Computed values

* MoW2 (I4/mmm): DFT-PBEsol resistivity–mean free path product in the basal plane 7.389 10⁻¹⁶ Ω m², product of resistivity and electron mean free path along the c direction 7.242 10⁻¹⁶ Ω m²
* Ta2Ag (P-3m1), constrained to the Mo2Ag lattice: DFT-PBE resistivity–mean free path product in the basal plane 10.40 10⁻¹⁶ Ω m², product of resistivity and electron mean free path along the c direction 4.476 10⁻¹⁶ Ω m²
* Zr2Cd (I4/mmm): DFT-PBEsol resistivity–mean free path product in the basal plane 12.16 10⁻¹⁶ Ω m², product of resistivity and electron mean free path along the c direction 15.42 10⁻¹⁶ Ω m²
* TiB2 (P6/mmm), constrained to the HfB2 lattice: DFT-PBE resistivity–mean free path product in the basal plane 23.59 10⁻¹⁶ Ω m², product of resistivity and electron mean free path along the c direction 27.40 10⁻¹⁶ Ω m²
* white tin (Sn), at 2 GPa: DFT-PBE resistivity–mean free path product in the basal plane 7.726 10⁻¹⁶ Ω m², product of resistivity and electron mean free path along the c direction 8.909 10⁻¹⁶ Ω m²
* La2CCl (R-3m): DFT-PBEsol resistivity–mean free path product in the basal plane 15.33 10⁻¹⁶ Ω m², product of resistivity and electron mean free path along the c direction 62.62 10⁻¹⁶ Ω m²
* AgCuAl (P3m1): DFT-PBEsol resistivity–mean free path product in the basal plane 9.131 10⁻¹⁶ Ω m², product of resistivity and electron mean free path along the c direction 9.113 10⁻¹⁶ Ω m²
* VWCAs (R3m): DFT-PBE resistivity–mean free path product in the basal plane 14.38 10⁻¹⁶ Ω m², product of resistivity and electron mean free path along the c direction 10.79 10⁻¹⁶ Ω m²